Relaxed structures from a DFT study of a Mo vacancy near the interface of amorphous HfO2 on monolayer MoS2

They can include metastable forms and reference structures, such as a clean host or a free molecule. Learned potentials proposed many of the starting structures, and made any amorphous part.

A periodic cell (H8Hf46Mo15O96S32, charge +2), relaxed in r2SCAN+rVV10:
197
Lattice="12.6898 0 0 0 10.9897 0 0 0 19.6023" pbc="T T T"
S 6.105 9.624 1.539
S 1.265 1.363 1.645
S 4.462 1.424 1.56
S 7.631 1.391 1.588
S 6.048 4.141 1.598
S 9.249 4.13 1.611
S 1.31 6.749 1.629
S 4.441 6.859 1.591
S 7.653 6.87 1.585
S 9.251 9.638 1.64
S 2.918 9.659 1.552
S 10.813 1.382 1.663
S 2.876 4.066 1.653
S 12.413 4.08 1.665
S 10.886 6.901 1.664
S 12.458 9.586 1.918
Mo 2.928 0.516 3.132
Mo 6.02 0.451 3.13
Mo 7.631 3.229 3.149
Mo 4.557 8.718 3.081
Mo 7.627 8.7 3.143
Mo 9.19 0.475 3.176
Mo 1.309 3.162 3.236
Mo 4.492 3.203 3.183
Mo 10.79 3.21 3.211
Mo 2.867 5.913 3.162
Mo 12.451 5.899 3.235
Mo 6.051 5.975 3.152
Mo 9.234 5.97 3.155
Mo 10.779 8.743 3.24
Mo 12.362 0.5 3.269
S 2.242 9.197 3.421
S 4.466 1.342 4.725
S 7.582 1.392 4.707
S 6.068 4.156 4.717
S 9.193 4.161 4.727
S 4.437 6.928 4.69
S 7.636 6.883 4.704
S 10.8 6.868 4.731
S 6.017 9.624 4.7
S 9.153 9.615 4.702
S 1.334 1.302 4.768
S 10.722 1.392 4.773
S 2.924 4.111 4.761
S 12.392 4.073 4.774
S 1.278 6.757 4.762
S 12.373 9.675 4.929
O 11.941 10.002 6.415
H 9.375 10.158 6.602
O 2.497 2.099 7.231
H 8.777 3.69 7.156
H 10.988 7.35 7.197
O 12.084 2.251 7.295
O 9.448 10.779 7.344
H 6.245 5.478 7.438
O 11.924 7.374 7.426
Hf 10.335 1.598 7.588
O 1.505 4.736 7.6
O 6.717 6.321 7.553
O 3.598 6.602 7.628
O 8.732 2.938 7.777
O 5.279 3.907 7.778
O 1.858 9.811 7.837
O 4.296 9.812 7.767
O 5.147 1.106 8.242
Hf 3.085 0.526 8.285
Hf 3.529 4.704 8.262
Hf 12.687 9.146 8.322
Hf 1.006 2.819 8.359
O 10.96 4.757 8.355
O 7.598 9.01 8.453
Hf 6.512 2.616 8.647
Hf 0.005 5.738 8.556
Hf 3.238 8.243 8.563
Hf 5.982 10.217 8.807
O 1.208 7.55 8.895
O 7.535 0.705 9.132
O 1.056 1.063 9.259
Hf 7.218 7.048 9.268
O 10.755 8.93 9.343
O 10.481 0.83 9.366
O 9.163 6.469 9.409
Hf 9.12 10.087 9.377
O 5.298 8.117 9.525
O 2.911 3.178 9.576
O 7.453 4.472 9.582
Hf 9.564 4.445 9.762
O 0.532 4.229 9.898
O 3.729 5.5 10.146
O 3.186 0.147 10.268
O 0.467 9.682 10.261
O 12.203 6.557 10.412
O 5.939 2.552 10.52
O 11.106 3.231 10.665
O 3.009 8.239 10.659
O 5.838 10.601 10.738
O 8.487 8.575 10.825
O 8.577 2.682 10.95
Hf 10.245 7.403 10.948
O 6.489 6.274 11.101
Hf 1.177 0.495 11.168
Hf 0.885 7.944 11.152
Hf 10.346 1.571 11.34
Hf 4.59 6.991 11.255
O 8.905 10.969 11.267
Hf 7.134 1.099 11.406
O 10.273 5.408 11.428
Hf 2.962 3.972 11.456
Hf 6.819 4.194 11.577
Hf 12.222 4.697 11.686
Hf 4.082 10.243 11.844
O 1.535 5.415 11.941
O 1.812 2.27 12.079
O 11.672 8.3 12.11
O 12.064 0.729 12.168
O 4.892 4.242 12.294
O 5.208 8.624 12.447
O 2.103 10.224 12.443
Hf 8.288 9.322 12.754
O 4.582 0.691 13.001
O 6.905 2.455 13.015
O 8.213 4.704 13.012
O 9.313 7.425 12.976
O 1.518 7.885 13.002
O 3.774 6.561 13.105
O 7.161 10.906 13.147
O 9.838 1.719 13.29
O 12.34 3.568 13.372
O 9.979 9.858 13.512
O 12.215 6.148 13.607
O 2.808 4.026 13.676
Hf 1.821 6.081 13.977
Hf 1.363 2.591 14.139
Hf 11.089 7.955 14.068
Hf 11.214 0.373 14.152
O 6.048 5.966 14.179
Hf 8.572 3.053 14.287
Hf 5.048 7.76 14.305
Hf 5.939 0.92 14.436
Hf 8.083 6.315 14.382
O 7.206 8.339 14.357
Hf 1.635 9.459 14.36
Hf 4.668 4.482 14.459
O 12.284 9.604 14.541
O 1.743 0.544 14.644
O 3.592 9.126 14.803
O 4.825 2.516 15.139
O 10.024 6.186 15.116
Hf 11.602 4.797 15.17
O 12.483 1.766 15.35
O 0.972 4.582 15.313
O 1.407 7.549 15.352
O 7.559 1.812 15.521
O 10.223 3.288 15.461
O 7.842 4.561 15.503
O 3.472 5.855 15.457
O 5.743 10.332 15.638
O 10.213 0.558 15.812
O 9.968 8.732 15.866
O 2.301 2.603 16.101
O 5.271 7.827 16.337
O 12.018 6.596 16.355
O 7.885 6.971 16.465
O 5.319 4.531 16.599
Hf 7.101 8.93 16.566
O 1.676 9.687 16.618
Hf 1.31 0.73 16.707
Hf 3.922 9.529 16.819
Hf 11.263 2.11 17.044
Hf 4.267 2.467 17.104
Hf 10.204 7.134 17.101
O 11.87 4.117 17.156
Hf 0.858 7.751 17.227
O 8.113 10.545 17.152
O 3.371 0.542 17.302
Hf 1.264 4.001 17.284
Hf 7.231 5.103 17.326
O 12.109 0.136 17.406
Hf 3.835 6.012 17.439
Hf 10.297 10.2 17.357
Hf 7.789 1.576 17.495
O 1.663 5.948 17.816
O 3.105 7.944 17.802
O 5.842 1.573 17.92
O 11.652 8.473 17.929
O 0.577 2.23 18.006
O 7.853 3.462 18.132
O 3.284 4.016 18.052
O 5.674 9.491 18.12
O 9.783 1.292 18.201
O 9.197 5.692 18.234
O 9.02 8.542 18.273
H 5.862 10.388 18.444
O 5.702 6.135 18.516
H 9.572 4.897 18.631
H 5.87 6.958 18.991
H 8.939 8.333 19.209

A periodic cell (H8Hf46Mo15O96S32, charge +1, net moment 1 μB), relaxed in r2SCAN+rVV10:
197
Lattice="12.6898 0 0 0 10.9897 0 0 0 19.6023" pbc="T T T"
S 4.436 1.318 1.627
S 7.616 1.35 1.603
S 2.9 4.023 1.649
S 6.053 4.087 1.581
S 9.252 4.109 1.59
S 12.411 4.061 1.633
S 1.346 6.683 1.568
S 4.448 6.846 1.622
S 7.656 6.865 1.571
S 10.886 6.899 1.61
S 6.045 9.606 1.602
S 9.239 9.629 1.625
S 1.273 1.33 1.663
S 10.823 1.367 1.664
S 12.472 9.589 1.945
S 2.546 9.364 2.3
Mo 7.644 3.203 3.137
Mo 6.074 5.921 3.135
Mo 9.246 5.959 3.122
Mo 6.029 0.42 3.185
Mo 9.195 0.458 3.175
Mo 1.298 3.157 3.22
Mo 4.514 3.152 3.186
Mo 10.796 3.209 3.194
Mo 2.897 5.859 3.173
Mo 12.463 5.907 3.156
Mo 4.613 8.633 3.216
Mo 7.631 8.688 3.151
Mo 10.783 8.738 3.215
Mo 12.374 0.515 3.292
Mo 2.866 0.558 3.257
S 2.638 9.419 4.352
S 7.611 1.385 4.719
S 6.093 4.116 4.709
S 12.392 4.119 4.738
S 9.204 4.16 4.706
S 1.337 6.747 4.704
S 4.505 6.799 4.729
S 7.661 6.849 4.682
S 10.833 6.851 4.682
S 9.174 9.592 4.694
S 1.282 1.384 4.823
S 4.496 1.354 4.791
S 10.718 1.4 4.771
S 2.937 4.066 4.75
S 6.094 9.599 4.786
S 12.368 9.672 4.907
O 11.943 10.014 6.413
H 9.331 10.145 6.581
H 11.091 7.358 7.002
H 8.797 3.675 7.116
O 2.511 2.144 7.254
O 12.07 2.277 7.311
O 9.436 10.754 7.332
H 6.232 5.486 7.417
O 11.976 7.394 7.387
Hf 10.329 1.581 7.538
O 1.504 4.752 7.602
O 6.694 6.332 7.552
O 3.587 6.614 7.647
O 8.758 2.952 7.773
O 5.275 3.914 7.778
O 1.855 9.832 7.822
O 4.289 9.826 7.755
O 5.142 1.119 8.244
Hf 3.082 0.55 8.276
Hf 3.522 4.705 8.255
O 10.968 4.804 8.346
Hf 12.674 9.172 8.289
Hf 0.994 2.842 8.358
O 7.59 9.014 8.447
Hf 0.011 5.768 8.545
Hf 6.514 2.627 8.633
Hf 3.229 8.262 8.56
Hf 5.977 10.228 8.79
O 1.202 7.58 8.904
O 7.53 0.71 9.118
O 1.058 1.081 9.249
O 10.471 0.828 9.336
Hf 7.209 7.059 9.255
O 10.753 8.927 9.334
O 9.149 6.475 9.402
Hf 9.119 10.088 9.359
O 5.292 8.134 9.52
O 2.911 3.194 9.586
O 7.451 4.473 9.567
Hf 9.566 4.453 9.73
O 0.53 4.247 9.892
O 3.726 5.511 10.146
O 0.455 9.713 10.244
O 3.184 0.16 10.259
O 12.204 6.572 10.411
O 5.939 2.559 10.507
O 11.104 3.238 10.641
O 3.008 8.26 10.656
O 5.832 10.61 10.725
O 8.483 8.581 10.817
O 8.575 2.686 10.932
Hf 10.24 7.408 10.933
O 6.483 6.278 11.088
Hf 0.871 7.98 11.136
Hf 1.175 0.511 11.154
Hf 4.587 7.003 11.243
Hf 10.342 1.576 11.308
O 8.902 10.974 11.25
Hf 7.134 1.104 11.389
O 10.269 5.411 11.408
Hf 2.966 3.986 11.455
Hf 6.82 4.199 11.562
Hf 12.218 4.707 11.67
Hf 4.077 10.248 11.83
O 1.53 5.413 11.943
O 12.059 0.742 12.148
O 1.811 2.281 12.074
O 11.662 8.317 12.098
O 4.897 4.243 12.29
O 5.207 8.634 12.44
O 2.095 10.229 12.428
Hf 8.281 9.325 12.743
O 4.572 0.69 12.996
O 6.904 2.457 12.999
O 8.212 4.709 12.998
O 9.31 7.43 12.965
O 1.512 7.894 12.988
O 3.769 6.57 13.088
O 7.155 10.911 13.132
O 9.834 1.728 13.264
O 12.333 3.579 13.359
O 9.971 9.868 13.497
O 12.206 6.16 13.598
O 2.81 4.034 13.674
Hf 1.818 6.092 13.966
Hf 11.207 0.386 14.13
Hf 1.357 2.602 14.126
Hf 11.083 7.965 14.056
O 6.045 5.975 14.162
Hf 8.568 3.057 14.271
Hf 5.043 7.767 14.297
O 7.202 8.344 14.347
Hf 1.629 9.466 14.347
Hf 5.935 0.922 14.426
Hf 8.079 6.321 14.371
Hf 4.668 4.491 14.452
O 12.279 9.617 14.52
O 1.738 0.552 14.627
O 3.583 9.128 14.796
O 4.822 2.52 15.125
O 10.02 6.191 15.106
Hf 11.597 4.805 15.159
O 12.476 1.774 15.33
O 0.967 4.592 15.3
O 1.388 7.56 15.338
O 10.218 3.293 15.442
O 3.474 5.878 15.441
O 7.556 1.816 15.508
O 7.833 4.564 15.485
O 5.737 10.333 15.623
O 10.208 0.564 15.789
O 9.969 8.733 15.846
O 2.292 2.611 16.085
O 5.265 7.832 16.328
O 12.012 6.594 16.356
O 7.881 6.971 16.45
O 5.314 4.541 16.575
Hf 7.094 8.928 16.571
O 1.668 9.695 16.604
Hf 1.304 0.738 16.69
Hf 3.919 9.537 16.813
Hf 11.257 2.114 17.029
Hf 4.261 2.474 17.09
O 11.864 4.119 17.139
Hf 10.199 7.141 17.093
O 8.109 10.552 17.118
Hf 0.852 7.759 17.217
O 3.366 0.55 17.276
Hf 1.259 4.007 17.272
Hf 7.23 5.105 17.316
Hf 10.29 10.208 17.338
O 12.102 0.141 17.381
Hf 3.83 6.023 17.43
Hf 7.781 1.577 17.485
O 1.66 5.955 17.788
O 3.092 7.952 17.784
O 5.834 1.584 17.899
O 11.641 8.485 17.91
O 0.57 2.233 17.985
O 3.278 4.025 18.027
O 7.859 3.462 18.105
O 5.671 9.493 18.108
O 9.777 1.289 18.176
O 9.189 5.695 18.214
O 9.001 8.552 18.244
O 5.695 6.109 18.5
H 5.854 10.373 18.475
H 9.56 4.924 18.66
H 5.855 6.832 19.119
H 8.912 8.386 19.189

A periodic cell (H8Hf46Mo15O96S32, charge -2, net moment 2 μB), relaxed in r2SCAN+rVV10:
197
Lattice="12.6898 0 0 0 10.9897 0 0 0 19.6023" pbc="T T T"
S 9.171 9.965 1.445
S 1.253 1.65 1.545
S 4.438 1.725 1.515
S 7.59 1.701 1.512
S 10.743 1.693 1.516
S 2.811 4.402 1.547
S 5.999 4.434 1.527
S 9.177 4.405 1.55
S 12.326 4.354 1.543
S 1.196 7.092 1.513
S 10.755 7.123 1.491
S 4.344 7.211 1.528
S 7.563 7.176 1.491
S 2.893 10.009 1.51
S 5.993 9.977 1.516
S 0.015 9.719 2.044
Mo 7.575 9.033 3.023
Mo 10.651 8.966 3.019
Mo 2.897 0.786 3.09
Mo 6.013 0.8 3.076
Mo 9.167 0.76 3.066
Mo 12.289 0.853 3.092
Mo 1.239 3.476 3.108
Mo 4.431 3.526 3.088
Mo 7.581 3.527 3.086
Mo 10.732 3.482 3.128
Mo 2.785 6.235 3.077
Mo 12.331 6.189 3.071
Mo 5.971 6.285 3.056
Mo 9.149 6.251 3.064
Mo 4.422 9.058 3.068
S 12.675 9.701 4.092
S 1.242 1.632 4.636
S 7.586 1.691 4.64
S 5.998 4.476 4.631
S 1.211 7.101 4.606
S 4.37 7.212 4.606
S 7.557 7.209 4.593
S 10.741 7.166 4.596
S 6.022 9.941 4.622
S 9.154 9.89 4.572
S 2.893 9.998 4.634
S 10.702 1.633 4.702
S 4.456 1.718 4.65
S 2.839 4.415 4.652
S 9.144 4.448 4.661
S 12.334 4.394 4.661
H 8.946 10.09 6.663
H 11.4 7.371 6.797
H 9.017 3.303 7.143
O 11.932 10.532 7.177
O 2.537 1.976 7.266
O 12.085 2.484 7.387
H 6.314 5.35 7.368
O 12.173 7.428 7.379
O 9.168 10.691 7.388
Hf 10.77 1.078 7.489
O 1.603 4.668 7.636
O 6.724 6.21 7.554
O 3.676 6.51 7.645
O 5.347 3.766 7.789
O 4.327 9.681 7.837
O 8.955 2.734 7.932
O 1.92 9.673 7.98
Hf 3.119 0.406 8.291
O 5.192 0.984 8.256
Hf 3.61 4.619 8.251
Hf 1.067 2.761 8.365
O 11.035 4.886 8.359
Hf 12.674 9.199 8.391
Hf 0.112 5.733 8.55
O 7.582 8.874 8.486
Hf 6.615 2.492 8.642
Hf 3.269 8.112 8.635
Hf 5.999 10.11 8.844
O 1.311 7.411 9.074
O 7.516 0.577 9.254
O 1.051 0.998 9.289
Hf 7.216 6.938 9.258
O 10.508 0.616 9.412
O 9.129 6.333 9.427
O 10.728 8.756 9.42
Hf 9.123 9.966 9.397
O 3.001 3.111 9.603
O 7.481 4.319 9.564
Hf 9.618 4.297 9.604
O 5.316 7.981 9.584
O 0.619 4.169 9.928
O 3.711 5.468 10.15
O 3.188 0.086 10.307
O 12.197 6.453 10.438
O 0.461 9.605 10.363
O 5.971 2.442 10.514
O 11.142 3.1 10.579
O 3.074 8.2 10.77
O 5.813 10.475 10.781
Hf 10.228 7.258 10.939
O 8.459 8.444 10.855
O 8.581 2.558 10.994
O 6.519 6.133 11.105
Hf 1.186 0.424 11.185
Hf 0.891 7.834 11.178
Hf 10.334 1.467 11.297
Hf 4.635 6.871 11.301
O 8.9 10.84 11.309
Hf 7.125 0.972 11.419
Hf 2.934 3.93 11.437
O 10.268 5.244 11.387
Hf 6.856 4.068 11.553
Hf 12.21 4.589 11.631
Hf 4.053 10.095 11.847
O 1.514 5.382 11.97
O 1.801 2.216 12.09
O 11.657 8.168 12.132
O 12.066 0.669 12.189
O 4.89 4.172 12.27
O 5.253 8.514 12.486
O 2.098 10.165 12.495
Hf 8.277 9.208 12.763
O 4.567 0.525 13.05
O 6.882 2.348 13.032
O 8.214 4.593 13.03
O 9.302 7.307 12.995
O 1.529 7.815 13.043
O 3.771 6.468 13.142
O 7.163 10.798 13.186
O 9.832 1.617 13.284
O 12.332 3.508 13.369
O 9.973 9.75 13.519
O 2.792 3.954 13.678
O 12.219 6.085 13.674
Hf 1.802 6.005 14.004
Hf 11.2 0.282 14.135
Hf 1.342 2.518 14.138
Hf 11.079 7.867 14.069
O 6.046 5.876 14.181
Hf 8.56 2.937 14.284
Hf 5.047 7.67 14.337
Hf 4.655 4.4 14.442
Hf 8.081 6.207 14.396
O 7.212 8.235 14.39
Hf 1.628 9.376 14.394
Hf 5.924 0.806 14.455
O 12.277 9.517 14.543
O 1.732 0.463 14.664
O 3.581 9.022 14.849
O 4.809 2.429 15.117
O 10.027 6.101 15.144
Hf 11.591 4.711 15.187
O 12.464 1.679 15.337
O 0.96 4.491 15.329
O 1.37 7.464 15.394
O 7.55 1.712 15.541
O 10.214 3.196 15.452
O 7.836 4.454 15.507
O 3.461 5.765 15.472
O 5.733 10.226 15.677
O 10.208 0.455 15.804
O 9.957 8.635 15.879
O 2.28 2.521 16.098
O 12.015 6.467 16.45
O 5.274 7.723 16.351
O 7.878 6.853 16.468
O 5.311 4.438 16.578
Hf 7.111 8.808 16.61
O 1.663 9.604 16.649
Hf 1.303 0.644 16.713
Hf 3.933 9.442 16.862
Hf 11.248 2.011 17.037
Hf 4.253 2.388 17.089
Hf 10.201 7.048 17.127
O 8.104 10.454 17.139
O 11.856 4.006 17.157
O 3.369 0.459 17.27
Hf 1.251 3.909 17.299
Hf 7.223 4.999 17.333
Hf 0.855 7.658 17.279
O 12.095 0.048 17.401
Hf 10.277 10.117 17.368
Hf 7.758 1.472 17.521
Hf 3.825 5.918 17.456
O 1.664 5.845 17.826
O 3.084 7.841 17.778
O 5.816 1.514 17.897
O 11.63 8.414 17.935
O 0.562 2.132 17.995
O 3.273 3.92 18.035
O 7.864 3.362 18.114
O 5.69 9.287 18.148
O 9.768 1.189 18.176
O 9.181 5.594 18.211
O 8.968 8.445 18.253
O 5.685 6.014 18.5
H 9.537 4.865 18.735
H 5.879 10.019 18.752
H 5.825 6.691 19.176
H 8.82 8.264 19.189

A periodic cell (H8Hf46Mo15O96S32, charge -4), relaxed in r2SCAN+rVV10:
197
Lattice="12.6898 0 0 0 10.9897 0 0 0 19.6023" pbc="T T T"
S 10.949 6.99 1.434
S 9.318 9.822 1.442
S 12.43 9.823 1.369
S 1.431 1.481 1.543
S 4.576 1.533 1.524
S 7.735 1.546 1.466
S 10.931 1.537 1.507
S 2.991 4.232 1.544
S 9.378 4.242 1.514
S 12.555 4.204 1.482
S 6.152 4.258 1.523
S 4.542 7.049 1.548
S 7.745 7.015 1.459
S 3.044 9.779 1.532
S 6.161 9.814 1.518
S 1.421 7.399 2.142
Mo 10.908 8.857 2.945
Mo 9.314 0.631 3.029
Mo 12.484 0.582 3.038
Mo 7.764 3.36 3.047
Mo 6.178 6.116 3.05
Mo 9.342 6.108 3.015
Mo 7.752 8.869 3.009
Mo 3.029 0.601 3.091
Mo 6.186 0.636 3.069
Mo 1.415 3.321 3.112
Mo 4.589 3.332 3.104
Mo 10.953 3.33 3.09
Mo 3.082 5.987 3.124
Mo 12.449 5.974 3.051
Mo 4.633 8.882 3.089
S 1.411 7.323 4.191
S 12.524 9.684 4.445
S 10.915 7.052 4.536
S 9.352 9.742 4.509
S 1.381 1.433 4.601
S 10.891 1.477 4.642
S 7.759 1.551 4.622
S 6.199 4.29 4.613
S 9.345 4.291 4.604
S 4.623 7.04 4.628
S 7.775 7.038 4.573
S 3.062 9.77 4.638
S 6.226 9.786 4.626
S 4.607 1.512 4.655
S 3.02 4.224 4.726
S 12.519 4.25 4.683
H 11.597 7.381 6.609
H 8.997 10.103 6.594
H 8.927 3.366 7.116
O 2.48 1.985 7.272
H 6.297 5.425 7.289
O 12.248 7.439 7.336
O 11.94 10.652 7.349
Hf 10.718 1.146 7.424
O 9.151 10.695 7.35
O 12.025 2.556 7.468
O 6.66 6.276 7.574
O 3.612 6.57 7.585
O 1.544 4.703 7.652
O 5.319 3.814 7.771
O 8.872 2.821 7.923
O 4.297 9.693 7.885
O 1.903 9.671 8.025
Hf 3.575 4.678 8.168
Hf 3.079 0.414 8.287
O 5.144 1.025 8.265
Hf 1.047 2.785 8.37
O 11.023 4.92 8.42
Hf 12.658 9.216 8.404
O 7.532 8.922 8.502
Hf 6.567 2.545 8.63
Hf 0.084 5.779 8.562
Hf 3.26 8.11 8.688
Hf 5.965 10.169 8.848
O 1.301 7.409 9.134
O 7.477 0.632 9.239
O 1.05 1.044 9.323
Hf 7.162 6.994 9.269
O 10.392 0.719 9.386
O 9.08 6.368 9.429
O 10.69 8.796 9.412
Hf 9.093 10.025 9.368
O 3.009 3.171 9.551
Hf 9.557 4.339 9.618
O 7.419 4.373 9.577
O 5.26 7.978 9.625
O 0.697 4.196 10.037
O 3.606 5.576 10.07
O 3.162 0.098 10.307
O 12.128 6.492 10.432
O 0.434 9.623 10.379
O 5.925 2.49 10.514
O 11.117 3.166 10.595
O 3.043 8.215 10.848
O 5.793 10.518 10.791
Hf 10.171 7.312 10.939
O 8.422 8.5 10.852
O 8.544 2.616 10.987
O 6.508 6.194 11.126
Hf 1.15 0.445 11.204
Hf 0.854 7.838 11.209
Hf 10.296 1.517 11.276
Hf 2.741 4.021 11.332
O 8.854 10.889 11.301
Hf 7.09 1.031 11.417
O 10.2 5.295 11.408
Hf 4.588 6.814 11.362
Hf 6.776 4.129 11.547
Hf 12.138 4.662 11.653
Hf 4.019 10.084 11.826
O 1.437 5.558 11.968
O 1.746 2.264 12.079
O 11.6 8.204 12.135
O 12.015 0.711 12.179
O 4.782 4.391 12.175
O 5.252 8.53 12.467
O 2.079 10.221 12.519
Hf 8.219 9.264 12.759
O 6.793 2.416 13.021
O 8.139 4.643 13.029
O 9.24 7.362 12.998
O 4.521 0.499 13.068
O 1.45 7.897 13.085
O 3.707 6.57 13.236
O 7.134 10.875 13.199
O 9.772 1.671 13.271
O 12.288 3.575 13.365
O 9.918 9.801 13.512
O 2.706 4.043 13.62
O 12.149 6.14 13.682
Hf 1.73 6.078 14.03
Hf 11.137 0.343 14.139
Hf 1.292 2.585 14.136
Hf 11.012 7.93 14.08
O 5.978 5.956 14.18
Hf 8.489 2.984 14.285
Hf 4.561 4.501 14.422
Hf 8.02 6.257 14.396
Hf 5.03 7.787 14.355
O 7.177 8.296 14.407
Hf 1.579 9.449 14.416
Hf 5.856 0.848 14.464
O 12.221 9.579 14.54
O 1.675 0.535 14.664
O 3.525 9.082 14.879
O 4.73 2.502 15.059
O 9.962 6.153 15.146
Hf 11.523 4.765 15.197
O 12.4 1.753 15.318
O 0.89 4.555 15.34
O 10.149 3.248 15.437
O 1.311 7.529 15.419
O 7.491 1.757 15.542
O 7.774 4.504 15.499
O 3.337 5.752 15.52
O 5.684 10.242 15.673
O 10.149 0.503 15.802
O 9.898 8.684 15.88
O 2.214 2.601 16.089
O 11.952 6.521 16.448
O 5.212 7.748 16.368
O 5.252 4.491 16.539
O 7.821 6.889 16.468
Hf 1.252 0.717 16.716
Hf 7.065 8.843 16.661
O 1.606 9.673 16.663
Hf 3.881 9.506 16.9
Hf 11.185 2.063 17.037
Hf 4.191 2.484 17.047
Hf 10.134 7.097 17.134
O 8.061 10.501 17.119
O 3.319 0.532 17.235
O 11.782 4.063 17.155
Hf 1.178 3.987 17.319
Hf 7.176 5.035 17.342
Hf 0.781 7.73 17.291
O 12.045 0.109 17.361
Hf 10.231 10.173 17.397
Hf 7.691 1.503 17.537
Hf 3.771 5.98 17.477
O 5.743 1.599 17.834
O 3.013 7.896 17.782
O 1.566 5.925 17.899
O 11.555 8.469 17.909
O 0.501 2.199 17.979
O 3.206 3.999 18.015
O 7.837 3.393 18.081
O 9.718 1.229 18.165
O 9.119 5.636 18.21
O 8.876 8.488 18.239
O 5.631 9.33 18.153
O 5.634 5.998 18.498
H 9.458 4.982 18.841
H 5.799 9.827 18.975
H 8.741 8.328 19.185
H 5.696 6.459 19.353
